DFT-r2SCAN run on lanthanum iridium indium arsenide (La₂Ir₄InAs₃) (space group P4̄m2) finished: number of electrons in occupied 5d states per La atom = 2.2, centroid of the occupied La 5d PDOS (E_F = 0) = -3.01 eV, number of electrons in occupied 4f states per La atom = 0.2, centroid of the occupied La 4f PDOS (E_F = 0) = -2.01 eV, number of electrons in occupied 5d states per Ir atom = 8.0, centroid of the occupied Ir 5d PDOS (E_F = 0) = -3.00 eV
r2SCAN+rVV10 run on C₁₂H₁₂F₅NO₄Ti (space group P1̄) finished: average volume per atom = 9.2 Å³/atom
r2SCAN+rVV10 run on strontium silver antimonide (SrAgSb₂) (space group P4/nmm) finished: mean Bader atomic volume of strontium = 19.6 Å3, mean Bader atomic volume of silver = 21.0 Å3, mean Bader atomic volume of antimony = 34.9 Å3
r2SCAN+U run on silver magnesium nickel fluoride (Ag₂MgNiF₆) (space group Fm3̄m) finished: main component V_zz of the EFG tensor at Ag = 0.00 ×10²¹ V/m², main component V_zz of the EFG tensor at Mg = 0.00 ×10²¹ V/m², main component V_zz of the EFG tensor at Ni = 0.00 ×10²¹ V/m², main component V_zz of the EFG tensor at F = 5.25 ×10²¹ V/m², EFG asymmetry parameter η at the F site = 0.00
r2SCAN+SOC run on Zn₃(BO₃)₂ (space group P1̄) finished: spin-orbit-induced spin splitting in the valence band = 0.00 meV, coefficient α of the SOC-induced valence-band spin splitting = 0.00 eV Å, conduction-band spin splitting = 0.00 meV, CB spin-splitting coefficient α = 0.00 eV Å
r2SCAN+rVV10 run on thallium lanthanum bromide (Tl₃LaBr₆) (space group P2₁/c) finished: calculated E_g^dir = 3.81 eV, calculated band gap with SOC = 3.48 eV
DFT-r2SCAN run on MgAl₂(PO₄)₂(OH)₂·8H₂O (space group P1̄) finished: C24 = -7.5 GPa, C25 = 0.6 GPa, C26 = -0.1 GPa, C34 = -11.2 GPa, C35 = 0.1 GPa, C36 = -0.9 GPa
r2SCAN+SOC run on potassium copper scandium selenide (KCu₂Sc₃Se₆) (space group C2/m) finished: spin-orbit-induced spin splitting in the valence band = 0.00 meV, coefficient α of the SOC-induced valence-band spin splitting = 0.00 eV Å, conduction-band spin splitting = 0.00 meV, CB spin-splitting coefficient α = 0.00 eV Å
DFT-r2SCAN run on intermetallic Mn₂Pd₄AlSn (space group R3̄m) finished: average Mn Bader charge = 0.88 e, average Pd Bader charge = -0.98 e, average Al Bader charge = 1.69 e, average Sn Bader charge = 0.45 e
r2SCAN+U run on SrCaMnRuO₆ (space group P2₁) finished: Ca quadrupolar coupling constant C_Q (absolute value) = 1.87 MHz, highest Ca NQR frequency = 0.396 MHz, main component V_zz of the EFG tensor at Mn = 3.32 ×10²¹ V/m², EFG asymmetry parameter η at the Mn site = 0.06, Mn quadrupolar coupling constant C_Q (absolute value) = 26.5 MHz, highest Mn NQR frequency = 7.95 MHz
r2SCAN+rVV10 run on ZnC₈O₄F₄·4H₂O (space group P1̄) finished: main component V_zz of the EFG tensor at Zn = 2.58 ×10²¹ V/m², EFG asymmetry parameter η at the Zn site = 0.34, Zn quadrupolar coupling constant C_Q (absolute value) = 7.62 MHz, highest Zn NQR frequency = 2.24 MHz
DFT-r2SCAN run on strontium niobium vanadium oxide (SrNb₂V₂O₁₁) (space group R3̄m) finished: enthalpy of formation = -2.86 eV atom⁻¹